First-principles data

| Crystal | Functional | Remark | Result |
|---|---|---|---|
| bilayer RhTe2 | r2SCAN+rVV10 | this method failed a lab check: work of separation | reversible work of separation per unit interface area 0.820 J m-2 |
| Rh2S3(100) (Pbcn) covered by NaBr(100) (Fm-3m) | r2SCAN+rVV10 | - | work of separation (WoS) 0.714 J m-2; minimum atom–atom distance between film and substrate 2.70 angstrom; interfacial dipole shift -1.53 eV |
| Ba3V2O8(0001) (R-3m) covered by BaZrO3(100) (Pm-3m) | r2SCAN+rVV10 | - | work of separation (WoS) 0.867 J m-2; minimum atom–atom distance between film and substrate 2.18 angstrom; interfacial dipole shift 2.21 eV |
| Fm-3m Rh(110) on P63/mmc AuSn(0001) | r2SCAN+rVV10 | - | work of separation (WoS) 3.54 J m-2; minimum atom–atom distance between film and substrate 2.54 angstrom; work function of the film minus that of the substrate 0.194 eV |
| MoN(10-11) (P63mc) covered by Mg(0001) (P63/mmc), fit 2 | r2SCAN+rVV10 | - | work of separation (WoS) 2.38 J m-2; minimum atom–atom distance between film and substrate 2.08 angstrom; work function of the film minus that of the substrate -0.00611 eV |
| LaRu2(111) (Fd-3m) covered by PdCoO2(01-15) (R-3m), fit 2 | r2SCAN+rVV10 | - | work of separation (WoS) 3.68 J m-2; minimum atom–atom distance between film and substrate 2.28 angstrom; work function of the film minus that of the substrate 2.54 eV |
| Ir(110) (Fm-3m) covered by Ca(110) (Fm-3m), fit 2 | r2SCAN+rVV10 | - | work of separation (WoS) 3.67 J m-2; minimum atom–atom distance between film and substrate 2.88 angstrom; work function of the film minus that of the substrate -2.14 eV |
| C2/m Ga2O3(100) on F-43m InP(100) | r2SCAN+rVV10 | - | work of separation (WoS) 0.613 J m-2; minimum atom–atom distance between film and substrate 2.26 angstrom; interfacial dipole shift -0.0425 eV |
| Ta2C(0001) (P-3m1) covered by Pt(111) (Fm-3m), fit 2 | r2SCAN+rVV10 | - | work of separation (WoS) 6.21 J m-2; minimum atom–atom distance between film and substrate 2.52 angstrom; work function of the film minus that of the substrate 0.808 eV |
| Y2Ti2O7(100) (Fd-3m) covered by Sc2O3(100) (Ia-3) | r2SCAN+rVV10 | - | work of separation (WoS) 2.30 J m-2; minimum atom–atom distance between film and substrate 1.85 angstrom; interfacial dipole shift -0.661 eV |
| P63/mmc LaSeF(10-10) on F-43m ZnS(110) | r2SCAN+rVV10 | - | work of separation (WoS) 0.474 J m-2; minimum atom–atom distance between film and substrate 1.95 angstrom; interfacial dipole shift -0.883 eV |
| CuBS2(101) (I-42d) covered by W5Si3(101) (I4/mcm) | r2SCAN+rVV10 | this method failed a lab check: work of separation | work of separation (WoS) 2.26 J m-2 |
| GaN(110) (F-43m) covered by GeTe(100) (Fm-3m) | r2SCAN+rVV10 | - | work of separation (WoS) 1.13 J m-2; minimum atom–atom distance between film and substrate 1.92 angstrom; interfacial dipole shift -0.227 eV |
| MgS(100) (Fm-3m) covered by W(100) (Pm-3n) | r2SCAN+rVV10 | this method failed a lab check: work of separation | work of separation (WoS) 2.17 J m-2 |
| AgAlTe2(103) (I-42d) covered by LiCl(100) (Fm-3m) | r2SCAN+rVV10 | - | work of separation (WoS) 0.172 J m-2; minimum atom–atom distance between film and substrate 2.23 angstrom; interfacial dipole shift -0.927 eV |
| TiRe(110) (Pm-3m) covered by Cs(110) (Im-3m) | r2SCAN+rVV10 | - | work of separation (WoS) 0.988 J m-2; minimum atom–atom distance between film and substrate 3.36 angstrom; work function of the film minus that of the substrate -2.66 eV |
| KGa3(112) (I-4m2) covered by CaSe(100) (Fm-3m) | r2SCAN+rVV10 | - | work of separation (WoS) 0.487 J m-2; minimum atom–atom distance between film and substrate 2.68 angstrom; interfacial dipole shift -0.127 eV |
| ZnCN2(100) (I-42d) covered by Al2O3(100) (C2/m) | r2SCAN+rVV10 | - | work of separation (WoS) 0.557 J m-2; minimum atom–atom distance between film and substrate 2.03 angstrom; interfacial dipole shift -0.367 eV |
| IrO2(110) (P42/mnm) covered by Mo(100) (Im-3m) | r2SCAN+rVV10 | - | work of separation (WoS) 4.70 J m-2; minimum atom–atom distance between film and substrate 2.06 angstrom; work function of the film minus that of the substrate -2.17 eV |
| Fm-3m Cu(111) on P63/mmc Li3P(0001) | r2SCAN+rVV10 | this method failed a lab check: work of separation | work of separation (WoS) 1.14 J m-2 |
| BaTiO3(100) (P4mm) covered by SrO2(001) (I4/mmm) | r2SCAN+rVV10 | - | work of separation (WoS) 0.739 J m-2; minimum atom–atom distance between film and substrate 2.01 angstrom; interfacial dipole shift -0.720 eV |
| BaNb7O9(001) (P4/mmm) covered by Ti2AlN(0001) (P63/mmc) | r2SCAN+rVV10 | - | work of separation (WoS) 2.36 J m-2; minimum atom–atom distance between film and substrate 2.06 angstrom; work function of the film minus that of the substrate 1.87 eV |
| BAs(110) (F-43m) covered by Zr3Al3C5(0001) (P63/mmc), fit 3 | r2SCAN+rVV10 | this method failed a lab check: work of separation | work of separation (WoS) 2.09 J m-2 |
| Pnma YAlO3(001) on Pnma NdGaO3(001), fit 2 | r2SCAN+rVV10 | - | work of separation (WoS) 4.02 J m-2; minimum atom–atom distance between film and substrate 1.89 angstrom; interfacial dipole shift 0.0939 eV |
| Zr5Al3C(0001) (P63/mcm) covered by WC(10-10) (P-6m2), fit 3 | r2SCAN+rVV10 | - | work of separation (WoS) 4.37 J m-2; minimum atom–atom distance between film and substrate 2.03 angstrom; work function of the film minus that of the substrate 1.38 eV |
| In2Ge2O7(010) (C2/m) covered by SrO(100) (Fm-3m) | r2SCAN+rVV10 | - | work of separation (WoS) 1.34 J m-2; minimum atom–atom distance between film and substrate 2.07 angstrom; interfacial dipole shift -1.67 eV |
| Co(0001) on Ti-ended PbTiO3(100) (tetragonal perovskite structure) | r2SCAN+rVV10 | this method failed a lab check: a work of adhesion's change between two substrates | interfacial cleavage energy 1.70 J m-2; work of adhesion Wad (at most 2γ_metal) 1.70 J m-2; Young's contact angle 110 deg |
| Fm-3m LiCl(100) on Fm-3m K2PtCl6(100), fit 2 | r2SCAN+rVV10 | - | work of separation (WoS) 0.155 J m-2; minimum atom–atom distance between film and substrate 2.61 angstrom; interfacial dipole shift 0.0993 eV |
| Fm-3m Pt(111) on Fm-3m Pd(111) | r2SCAN+rVV10 | - | work of separation (WoS) 4.04 J m-2; minimum atom–atom distance between film and substrate 2.75 angstrom; work function of the film minus that of the substrate 0.548 eV |
| Ia-3 In2O3(110) on Ia-3 Lu2O3(110) | r2SCAN+rVV10 | - | work of separation (WoS) 3.21 J m-2; minimum atom–atom distance between film and substrate 2.14 angstrom; interfacial dipole shift 1.12 eV |
| Mg3Sb2(0001) (P-3m1) covered by TiTe2(0001) (P-3m1) | r2SCAN+rVV10 | this method failed a lab check: work of separation | work of separation (WoS) 0.564 J m-2 |
| LaMg2(111) (Fd-3m) covered by TiSi2(001) (Fddd) | r2SCAN+rVV10 | - | work of separation (WoS) 2.49 J m-2; minimum atom–atom distance between film and substrate 2.74 angstrom; work function of the film minus that of the substrate 0.699 eV |